Simulation summary

| Formula | Space group | System | Method | Result |
|---|---|---|---|---|
| Fe9Al2In | P-3m1 | - | DFT (r2SCAN) | formation energy -0.05 eV/atom |
| tetragonal In3Ir4Fe | P4/mmm | (001)-plane biaxial strain: -1.2% | DFT (r2SCAN) | density of states within about 0.2 eV of the Fermi level 0.353 states/eV per atom; spin polarisation near the Fermi level -23.92 %; largest spin moment on one atom 3.489 μB; orbital moment of the most magnetic element 0.109 μB; energy relative to the unstrained cell 2.534 meV/atom; mean in-plane stress, positive in tension -2.154 GPa |
| monoclinic SnBePAs | Cc | - | hybrid DFT (HSE06) | elastic Debye temperature 399.4 K |
| tetragonal Ta8CP3 | P422 | - | GAM | density of states within about 0.4 eV of the Fermi level 0.536 states/eV per atom |
| trigonal W2MoSe3Te3 | P3m1 | at a pressure of 3 GPa | r²SCAN+rVV10 | calculated band gap 0.00 eV |
| orthorhombic ZrCaO3 | Pnma | (010)-plane biaxial strain: +2.4% | hybrid DFT (HSE06) | calculated smallest direct gap 5.495 eV; energy relative to the unstrained cell 15.26 meV/atom; mean in-plane stress, positive in tension 7.941 GPa |
| orthorhombic ordered Sc4Al0.5In0.5BiN2 | Imm2 | (001)-plane biaxial strain: +2% | DFT (r2SCAN) | volume 17.7 Å³/atom |
| tetragonal InLi3 | I4/mmm | - | DFT (PBEsol) | bulk modulus 26 GPa |
| 4Hb-TaS2 | P63/mmc | - | DFT (LDA) | density of states within about 0.4 eV of the Fermi level 0.524 states/eV per atom |
| triclinic C16H12N8Se2 | P-1 | at a pressure of 3 GPa | SCAN0 | calculated smallest direct gap 3.604 eV |
| cubic RhRuMnGe | F-43m | - | DFT (r2SCAN) | density of states within about 0.2 eV of the Fermi level 0.547 states/eV per atom; mean Fermi velocity 2.828 10⁵ m/s; spin polarisation near the Fermi level 88.03 %; largest spin moment on one atom 3.586 μB |
| rhombohedral GdOH | R-3m | (0001)-plane biaxial strain: -1.5% | DFT (PBEsol) | strain normal to the (0001) plane 1.117 % |